AlPS4 (I-4) | LDA (remark: doubtful) | hole mass (harmonic mean over directions): 0.968 m_e
BiCdSr$_{2}$Sb (No. 36) | TASK | hole mass (harmonic mean over directions): 0.268 m_e
Zr$_{3}$Ge$_{3}$N$_{8}$ (No. 166) | r2SCAN | hole mass (harmonic mean over directions): 0.667 m_e
NaSeO$_{4}$ (No. 2) | LDA (remark: doubtful) | hole mass (harmonic mean over directions): 6.736 m_e
ordered Mg$_{0.25}$Cd$_{0.25}$Zn$_{0.5}$Te (No. 8) | PBEsol+D3(BJ) | hole mass (harmonic mean over directions): 0.235 m_e
CsYCdI6 (P312) | r2SCAN (remark: doubtful) | hole mass (harmonic mean over directions): 1.838 m_e
PdAs2 (C2/c) | LDA (remark: doubtful: the gap is so narrow that the bands may be inverted) | hole mass (harmonic mean over directions): 0.219 m_e
NbScMg$_{2}$O$_{6}$ (No. 146) | r2SCAN | hole mass (harmonic mean over directions): 2.067 m_e
Ba2CdF6 (P-3m1) | r²SCAN+D4 (remark: doubtful) | hole mass (harmonic mean over directions): 2.354 m_e
GaAgTe$_{2}$O$_{8}$ (No. 12) | PBEsol (remark: doubtful: the gap is so narrow that the bands may be inverted) | hole mass (harmonic mean over directions): 3.613 m_e
PtSnCa$_{2}$O$_{6}$ (No. 12) | PBEsol | hole mass (harmonic mean over directions): 2.866 m_e | shear modulus (Hill average): 72.51 GPa | Young's modulus (Hill average): 187.6 GPa | highest zone-centre vibration of the computed cell: 681.4 cm⁻¹ | energy of mixing from CaPtO3 and CaSnO3 in the Cmcm structure: 10.92 meV/atom | Poisson's ratio (Hill average): 0.294
Na$_{4}$OCl$_{2}$ (No. 139) | LDA (remark: doubtful) | hole mass (harmonic mean over directions): 2.248 m_e
Cs4ZnSb2 (R-3m) | AK13 | hole mass (harmonic mean over directions): 2.305 m_e
Pt$_{2}$HfS$_{6}$ (No. 12) | HSE06+D3(BJ) (remark: doubtful) | hole mass (harmonic mean over directions): 0.898 m_e
Ge2SnN4 (R3m) | r2SCAN (remark: doubtful) | hole mass (harmonic mean over directions): 1.129 m_e
Ga$_{2}$Al$_{4}$SbAs$_{5}$ (No. 146) | r2SCAN | hole mass (harmonic mean over directions): 0.241 m_e | highest zone-centre vibration of the computed cell: 360.0 cm⁻¹ | energy of mixing from Al2GaSb3 and Al2GaAs3 in the R3 structure: 20.25 meV/atom
RbKPdBr3Cl (Pm) | vdW-DF2 (remark: doubtful) | hole mass (harmonic mean over directions): 3.403 m_e
Zn$_{2}$Ba$_{2}$Sb$_{2}$O (No. 194) | r²SCAN+D3(BJ)-ATM | hole mass (harmonic mean over directions): 0.142 m_e
ordered RbKSe$_{0.25}$S$_{0.75}$ (No. 6) | r²SCAN+D3(BJ)-ATM | hole mass (harmonic mean over directions): 1.726 m_e | energy of mixing from RbKS and RbKSe in the Pnma structure: 1.926 meV/atom
Mg2CdZnTe4 (R3m) | PBEsol+D3(BJ) | hole mass (harmonic mean over directions): 0.288 m_e
Na$_{2}$KP (No. 59) | HSE03 (remark: doubtful) | hole mass (harmonic mean over directions): 0.422 m_e
Zn2GeSiSbP3 (P1) | TASK | hole mass (harmonic mean over directions): 0.233 m_e
MgCd2HgTe4 (Amm2) | MGGAC | hole mass (harmonic mean over directions): 0.304 m_e
LiNa$_{2}$Sb (No. 216) | LDA | hole mass (harmonic mean over directions): 0.210 m_e
magnesium silicon arsenide (MgSiAs$_{2}$) (No. 33) | rMS-RPBEl | hole mass (harmonic mean over directions): 0.336 m_e
SnCdMgS$_{3}$ (No. 156) | PBEsol | hole mass (harmonic mean over directions): 0.529 m_e | shear modulus (Hill average): 33.36 GPa | Young's modulus (Hill average): 86.96 GPa | elastic constant C11: 115.8 GPa | elastic constant C12: 49.14 GPa
Sb$_{3}$ScSe$_{2}$S$_{2}$Te$_{2}$ (No. 8) | rVV10 (remark: doubtful) | hole mass (harmonic mean over directions): 1.177 m_e
CdYNS (No. 166) | rVV10 | hole mass (harmonic mean over directions): 0.333 m_e | elastic constant C11: 74.26 GPa | elastic constant C12: 73.31 GPa | elastic constant C13: 28.96 GPa | elastic constant C33: 52.68 GPa
ScLa$_{2}$SbTe$_{6}$ (No. 8) | rVV10 | hole mass (harmonic mean over directions): 0.704 m_e
Rb2LiIrI6 (P-3m1) | vdW-DF2 (remark: doubtful) | hole mass (harmonic mean over directions): 2.220 m_e
B$_{4}$AsP$_{3}$ (No. 8) | LDA | hole mass (harmonic mean over directions): 0.358 m_e | energy of mixing from BP and BAs in the P63mc structure: 12.22 meV/atom
ordered In$_{0.75}$Ga$_{0.25}$Te$_{0.5}$Se$_{0.5}$ (No. 8) | r²SCAN+D3(BJ) | hole mass (harmonic mean over directions): 0.267 m_e